DFT results

β-Si₃N₄(0001) covered with NH₂ (6.0 nm⁻²) and NH (6.0 nm⁻²), band of the N-H stretch of weakly hydrogen-bonded NH bonded to two Si (3 modes per cell) at the reacting site before the step N-H* + HfCl4 → N-HfCl3* + HCl, supercell cross-section 1.5 nm² by rev-vdW-DF2 (remark: not checked against measurements) → I_IR per cell (E ⊥ surface) 37 km/mol
clean Si(111)-2×2 with adatoms, band of the antisymmetric deformation of SnH3 bonded to Si (2 modes per cell) at the reacting site after the step SnH4(g) → SnH3* + H* (at an adatom and the nearest rest atom (bare Si and bare Si)), supercell cross-section 1.5 nm² by rev-vdW-DF2 (remark: not checked against measurements; the product may have lower forms) → I_IR per cell (E ⊥ surface) 0.0 km/mol
SiO₂(101) (α-cristobalite, 4.9 single silanols/nm²), band of the O-H stretch of OH bonded to Si (one mode per cell) at the reacting site after the step O-H* + SiH2I2 → O-SiH2I* + HI, supercell cross-section 1.6 nm² by r2SCAN+rVV10 (remark: not checked against measurements; the product may have lower forms) → I_IR per cell (E ⊥ surface) 37 km/mol
clean Si₀.₅Ge₀.₅(001) (2 × 1), band of the bend of SiH bonded to two Ge and Si (the lower in wavenumber of 2 such; one mode per cell) at the reacting site after the step BH3(g) → BH2* + H* (at the two atoms of one dimer (bare Si and bare Si)), supercell cross-section 2.5 nm² by r2SCAN+rVV10 (remark: not checked against measurements; the product may have lower forms) → I_IR per cell (E ⊥ surface) 0.2 km/mol